Computed values

At the HSE06//r2SCAN+rVV10 level, the removal of one surface atom as SiI(g) on Si(100)-(2×1), with one H on each dimer atom, after replacing 0.8 H per nm² by I (1.18 nm² cell) (remark: not checked against measurements; an upper bound) shows an energy required for removal at the least strongly held site found, any ligands being taken from the surface of 6.19 eV.